Cd$_2$InPaO$_6$ (R3) by DFT (r2SCAN) → mean Bader charge (Cd) 1.30 e, mean Bader charge (In) 2.00 e, mean Bader charge (Pa) 2.95 e, mean Bader charge (O) -1.26 e
Sc3CuIn2 (P4/mmm) by DFT (r2SCAN) → mean Bader charge (Sc) 1.38 e, mean Bader charge (Cu) -1.58 e, mean Bader charge (In) -1.28 e